{"formula": "the gas-phase ligand exchange BCl3 + Si(CH3)3(N(CH3)2) → BCl2N(CH3)2 + SiCl(CH3)3", "xc": "ωB97X-D3(BJ)", "reaction entropy ΔSr (298 K, 1 bar) [J/(mol K)]": -4.7, "ΔZPE of reaction [kJ/mol]": 5.2}
{"formula": "the gas-phase insertion Pt(CH3)2(CO)2 + SiF2 → Pt(SiF2CH3)(CH3)(CO)2", "xc": "ωB97X-D3(BJ)", "reaction entropy ΔSr (298 K, 1 bar) [J/(mol K)]": -170.7, "ΔZPE of reaction [kJ/mol]": 6.5}
{"formula": "metathesis reaction MoF5(g) + SiH3N(CH3)2(g) → Mo(N(CH3)2)F4(g) + SiH3F(g)", "xc": "ωB97X-D3(BJ)", "reaction entropy ΔSr (298 K, 1 bar) [J/(mol K)]": -28.4, "ΔZPE of reaction [kJ/mol]": 2.8}
{"formula": "gas-phase oxidative addition Rh(C2H4)(acac) + CH4 → RhH(C2H4)(acac)(CH3), acac = pentane-2,4-dionate", "case": "acac: acetylacetonate", "xc": "ωB97X-D3(BJ)", "reaction entropy ΔSr (298 K, 1 bar) [J/(mol K)]": -136.3, "ΔZPE of reaction [kJ/mol]": 2.9}
{"formula": "gas-phase ligand exchange Nb((CH3)3CN)(N(CH3)2)3 + Zn(C2H5)2 → Nb((CH3)3CN)(N(CH3)2)2(C2H5) + Zn(N(CH3)2)(C2H5)", "xc": "ωB97X-D3(BJ)", "reaction entropy ΔSr (298 K, 1 bar) [J/(mol K)]": 28.8, "ΔZPE of reaction [kJ/mol]": -2.1}
{"formula": "gas-phase reaction of Al(N(CH3)2)3 with HBr to form Al(N(CH3)2)2Br and HN(CH3)2", "xc": "ωB97X-D3(BJ)", "reaction entropy ΔSr (298 K, 1 bar) [J/(mol K)]": 38.3, "ΔZPE of reaction [kJ/mol]": 14.5}
{"formula": "vapor-phase conversion of Pt(CH2CHCH2)2 and SiH3N(CH3)2 into Pt(CH2CHCH2)(N(CH3)2) and SiH3CH2CHCH2 via exchange of ligands", "xc": "ωB97X-D3(BJ)", "reaction entropy ΔSr (298 K, 1 bar) [J/(mol K)]": 25.3, "ΔZPE of reaction [kJ/mol]": -1.8}
{"formula": "gas-phase reaction Mo(cyclo[CH2CHCHCHCHCHCH])(CO)2 + Si(OH)3(Si(OH)3) → Mo(cyclo[CH2CHCHCHCHCHCH])(Si(OH)3)2(CO)2", "case": "second reactant: a molecular model of an oxygen vacancy, which is an Si-Si bond; surface modeled: silica", "xc": "ωB97X-D3(BJ)", "reaction entropy ΔSr (298 K, 1 bar) [J/(mol K)]": -229.5, "ΔZPE of reaction [kJ/mol]": 13.3}